Pd2Ge deposited on Ge(110)
functional: r2SCAN with HSE06 band edges
electron Schottky barrier: 0.58 eV
hole Schottky barrier: 0.07 eV

amorphous Be0.5Hf0.5O1.29N0.14 on 4H-SiC
functional: r2SCAN with hybrid band edges
remark: a learned potential made the glass; this method failed a lab check: barrier for electrons
conduction-band offset ΔE_c (Be0.5Hf0.5O1.29N0.14 minus 4H-SiC): 0.90 eV